{"formula": "SrTiO3 (amorphous)", "case": "reaction Sr-O + H2O → Sr-OH + H-O of one molecule with one Sr-O bond, at one 2.59 Å bond picked as typical, with the attacked Sr bonded to 7 O, and the leaving O to 1 Ti and 3 Sr at angles of 106°, 110° and 118° to the bond, at the transition state", "xc": "r2SCAN+rVV10", "remark": "a learned potential made the glass; other bonds change too; the attacked bond doesn't fully break", "Bader effective charge of the Sr being attacked [e]": 1.62, "AIM charge on the departing oxygen atom [e]": -1.33, "q_Bader(O of the molecule) [e]": -1.36, "transferred-H Bader charge [e]": 0.61}